When AgHgSI in P212121 is calculated with DFT-HSE06, the lattice constant a is 7.218 Å, the lattice constant b is 7.845 Å, the lattice constant c is 8.832 Å, the density is 6.208 g/cm³, the mean distance to the nearest neighbour is 2.534 Å and the shortest distance between two atoms is 2.361 Å. Experimentally, AgHgSI (low-temperature orthorhombic) has a density of 6.68 g/cm³ (X-ray density).

When the Sc-Zn-In compound ScZnIn2 in P4/mmm is calculated with DFT-r2SCAN, the lattice constant a is 4.353 Å and the lattice constant c is 4.287 Å.